Simulation summary

An O atom (bonded to 2 In, 1 Ga and 1 Zn at 2.00 to 2.18 Å) in amorphous In-Ga-Zn oxide (In:Ga:Zn = 2:1:2) (defect-free, quenched sample 4) was studied in HSE06 on r2SCAN geometries (remark: such values missed their lab check; a learned potential made the glass), where its quadrupole coupling C_Q of ¹⁷O equals 2.96 MHz.
fluorine substituting for oxygen in amorphous indium gallium zinc oxide (In:Ga:Zn = 2:3:1) (at an O site originally bonded to In at 2.05 Å, In at 2.08 Å, In at 2.11 Å) was studied in HSE (remark: a learned potential made the glass; not checked against measurements; one site in one model), where its reaction energy of filling the O vacancy (negative if favourable) (from ½F2, charge 0 when empty and +1 when filled, Fermi level at the conduction band minimum) equals -4.27 eV and its reaction energy of filling the O vacancy (negative if favourable) (from ½F2, charge +2 when empty and +1 when filled, Fermi level at the conduction band minimum) equals -4.37 eV.
a 5-layer stack of BN in Ab Bc Ca Ab Ca stacking (sites lettered from the bottom, anions in capitals) was studied in r2SCAN+rVV10 (remark: not checked against measurements), where its valence band maximum relative to the vacuum above (at K) equals -5.845 eV, its share of the valence band maximum on layer 1 from the bottom equals 100 %, its share of the valence band maximum on layer 2 from the bottom equals 0.00 %, its share of the valence band maximum on layer 3 from the bottom equals 0.00 %, its share of the valence band maximum on layer 4 from the bottom equals 0.00 % and its share of the valence band maximum on layer 5 from the bottom equals 0.00 %.
Ir_4 on single-layer MoSe$_{2}$ (lowest form found, unreacted with the surface) was studied in r2SCAN+rVV10 (remark: this method missed its lab check), where its energy per atom relative to the bulk metal equals 3.33 eV and its binding energy per atom against free atoms (positive if bound) equals 4.25 eV.
The reaction HfCp(NMe2)3 → C11H22HfN3* + H* (by C-H scission; HfCp(NMe2)3 = (cyclopentadienyl)tris(dimethylamido)hafnium) at a full inhibitor layer of acetylacetone (enol) (bound by Hacac → C5H7O2* + ½ H2; 2.7 per nm²) on clean W(110) surface (1.48 nm² cell) was studied in optB88-vdW//r2SCAN+rVV10 (remark: not checked against measurements; a product has no bond to the surface, and might desorb), where its reaction energy (from the separated reactants to the adsorbed products) equals 0.30 eV.
Within transition-state theory on CCSD(T)//PBE0-D3(BJ), the gas-phase reaction AlH2(OtBu) → AlH + tBuOH (remark: not checked against measurements) is found to have a log10 of the high-pressure rate constant in s⁻¹ (200 °C) of -19.0, a log10 of the high-pressure rate constant in s⁻¹ (300 °C) of -13.3 and a log10 of the high-pressure rate constant in s⁻¹ (400 °C) of -9.3.
N on O's site in amorphous In-Zn oxide (In:Zn = 2:1) (at an O site originally bonded to Zn at 1.90 Å, In at 2.05 Å, In at 2.08 Å) was studied in HSE (remark: a learned potential made the glass; not checked against measurements, and a related check on crystals missed; one site in one model; includes a lasting rearrangement of the glass), where its reaction energy of filling the O vacancy (negative if favourable) (from ½N2, charge 0 when empty and -1 when filled, Fermi level at the conduction band minimum) equals 1.18 eV and its reaction energy of filling the O vacancy (negative if favourable) (from ½N2, charge +2 when empty and -1 when filled, Fermi level at the conduction band minimum) equals 1.76 eV.
Within r²SCAN, the O interstitial at the coincidence-lattice interface between tetragonal MoSi$_{2}$(110) and Si-terminated 3C-SiC(111) (most stable interstitial site, one solute atom per 0.71 nm², matched at 4:9 surface cells, rotated by 0.1°, SiC strained by -2% and -2.3%) (remark: not checked against measurements; an idealized interface, with no sites tried inside the SiC) is found to have a segregation energy from an interstitial site in bulk MoSi2 (negative if bound) of -4.64 eV.